Computed values

Compound, Symmetry, System, Functional, Remark, "Change in fault energy per 1% of sites, estimated for a dilute random solid solution [mJ/m²]"
Re, P6_3/mmc, Mn solute atom at an Re lattice site near the I2 SF on (0001), r²SCAN, this method missed its lab check, -7.3